AlGaY4Zn2 [R-3m]
functional: DFT-r2SCAN
4p-projected electron count per Ga site in the occupied bands: 2.6
centre of gravity of the occupied Ga 4p states with respect to the Fermi energy: -1.79 eV
3p-projected electron count per Al site in the occupied bands: 2.6
centre of gravity of the occupied Al 3p states with respect to the Fermi energy: -1.87 eV

HfNTi [Cmmm]
functional: DFT-r2SCAN
incompressibility: 208 GPa

Ca2Mo3O8 [P-1]
functional: r²SCAN+U
stiffness coefficient c45: -3.2 GPa
stiffness coefficient c46: 7.5 GPa
stiffness coefficient c56: 1.6 GPa

Ba2SbSn3 [Fmmm]
functional: DFT-r2SCAN
ωp: 3.49 eV
RMS Fermi velocity: 6.39 ×10⁵ m/s
λ × ρ0: 26.7 ×10⁻¹⁶ Ω m²
minimum plasma frequency: 2.99 eV
largest intraband plasma frequency: 3.81 eV
ρ0λ along the best axis: 23.1 ×10⁻¹⁶ Ω m²